Calculated properties

a 4-atom Zn cluster on monolayer MoS2, unreacted with the surface by r²SCAN+rVV10 (remark: this method missed its lab check) → E(heaped or upright) − E(flat-lying) -0.09 eV
TaP (No. 109), free-standing (001) nanofilm (thickness 0.57 nm), 4 atomic planes, different top and bottom terminations (top: Ta), ordered array of 9 O adatoms per nm² on the upper surface, at 300 K, current flow in the better-conducting in-plane ⟨100⟩ direction by RPBE on rescaled r²SCAN geometries (remark: not checked against measurements) → ballistic conductance normalised to width 4.03 G₀/nm, specific ballistic conductance G_b/A 0.544 ×10¹⁵ S/m², (G_bal/A)/(G_bal/A)_bulk 10.8, ratio of electrical conductivity to that of the bulk for a common constant relaxation time 11.4
La2Hf2O7 in non-crystalline form, reaction Hf-O + NH3 → Hf-NH2 + H-O of one molecule with one Hf-O bond, single typical site, bond length 2.02 Å, target Hf coordination: 6 O, leaving O coordination: 2 Hf and 1 La, angles to the bond at O: 104°, 138° by rev-vdW-DF2 on r²SCAN+rVV10 geometries (remark: barely checked against measurements; a learned potential made the glass; other bonds change too; probably about 0.2 eV too low, to judge by coupled cluster on molecules; the search is unsure in glasses with a metal; includes the molecule's move from another atom, where it may react more easily; the attacked bond doesn't fully break) → E_TS − E(lowest state of the molecule beside the bond) 1.07 eV
TiAl3 (No. 139), S interstitial, most stable position, S coordination: 2 Ti + 4 Al, S precursor: H2S, by-product: H2 by RPBE on rescaled r²SCAN geometries (remark: not checked against measurements) → dissolution energy neglecting zero-point vibrations 2.29 eV, solution energy including r2SCAN zero-point energy 2.23 eV
oxygen vacancy in amorphous mixed In–Ga oxide, metal ratio In:Ga = 1:2, sample mean by HISS + transition-state theory with r²SCAN prefactors (remark: a learned potential made the glass; not checked against measurements) → log₁₀(D / cm² s⁻¹) in charge state +2 at 100 °C -25.2, log₁₀(D / cm² s⁻¹) in charge state +2 at 200 °C -20.0, log₁₀(D / cm² s⁻¹) in charge state +2 at 300 °C -16.6, log₁₀(D / cm² s⁻¹) in charge state +2 at 400 °C -14.2
surface site with coordination number 5 on α-AlF3(01-12), reaction Al* + 3 F* + 2 CF3COOH(g) → Al vacancy + AlF(CF3COO)2(g) + 2 HF(g) at a top Al atom (originally bonded to 5 F), lateral cell area of 1.92 nm² by HSE06-D3(BJ)//r²SCAN+rVV10 (remark: r2SCAN+rVV10 missed its lab check on which materials etch) → net reaction energy per atom removed 5.16 eV
MoF5* dissociation to MoF4* + F* on CH3/Mo(110) with 7.1 CH3 species/nm², simulation cell of 1.12 nm² in the surface plane by optB88-vdW//rev-vdW-DF2 (remark: the same calculation in rev-vdW-DF2 missed its lab check on clean surfaces' barriers; the barrier may be too high, as the path starts above the reactants' lowest state) → E_TS relative to the gas-phase reactant -2.23 eV, transition-state energy relative to that on the clean surface, both referenced to the gas phase 1.77 eV
AlN(0001) with H2O on one quarter of the topmost Al atoms and OH on all the others, band of the bend of OH bonded to Al (mixed with the torsion of OH2 bonded to Al; Al-O stretch of OH bonded to Al; the lower in wavenumber of 2 such; 5 modes per cell), lateral cell size 1.0 nm² by DFT (PBEsol) (remark: not checked against measurements; the slab has an unscreened polarization field) → IR band intensity per simulation cell (electric field along the surface normal) 150 km/mol
the reaction HCOOH* → COOH* + H* on Ir(111) precovered with 1.2 (EtCp) per nm², 1.61 nm² cell by harmonic transition-state theory on optB88-vdW//rev-vdW-DF2 (remark: the same calculation in rev-vdW-DF2 missed its lab check on clean surfaces' barriers) → log10 of the rate constant of the forward reaction in s⁻¹ at 200 °C 5.5, log10 of the rate constant of the forward reaction in s⁻¹ at 300 °C 6.6, log10 of the rate constant of the forward reaction in s⁻¹ at 400 °C 7.3, lg(k_rev/s⁻¹) at 300 °C, site-normalised, unit coverages 1.0
aqueous oxidation of the Si-Si bond of Si(OH)-Si at a corner of a ten-atom cage cut from silicon and capped with H, as on a (111) face (a cluster model of silicon) by H2SO5, 3 extra explicit H2O, preassociated etchant at 1 mol/L, multistep oxidation by LC-ωPBE-D3(BJ)/SMD//B3LYP-D4 (remark: this method missed its lab check; in ωB97M-V/SMD it lies below a neighboring minimum, so is no barrier from that side) → first transition-state Gibbs energy referenced to infinitely separated reactants (silicon–oxygen bond formation and 2 hydrogen transfers, 25 °C) 81.3 kJ/mol
amorphous oxide with a metal composition of In:Ga:Zn = 10:1:1, O atom (neighbours Zn at 2.05 Å (which has 4 O), In at 2.07 Å (5 O), In at 2.22 Å (6 O), In at 2.40 Å (6 O)), defect-free, melt-quenched sample 6, broadened by 1 eV, energy scale aligned to the experimental peak of ZnO by LAK with a full core hole on r²SCAN geometries (remark: such values missed their lab check; a learned potential made the glass) → O K-edge absorption onset at a cross section of 0.25 Mb 531.43 eV, O K-edge XAS centroid (528–548 eV) 538.36 eV, photon energy of the 1st of 2 absorption maxima at the oxygen K edge 533.8 eV, O K-edge absorption peak energy (2nd of 2 peaks) 537.8 eV
amorphous gallium-zinc oxide (1:2 Ga:Zn), Ga atom (bonded to 4 O; 3.81 Å from the defect) at an O vacancy (charge +2; the missing O was bonded to 1 Ga and 3 Zn; nearest metals Zn at 2.5 Å, Zn at 2.7 Å, Zn at 2.8 Å, Zn at 2.9 Å and Ga at 3.0 Å) by DFT (r2SCAN) (remark: such values missed their lab check; a learned potential made the glass; includes a lasting rearrangement of the glass; the sign means little, as η is near 1) → ⁷¹Ga quadrupolar coupling constant C_Q 11.2 MHz, EFG asymmetry parameter η 0.91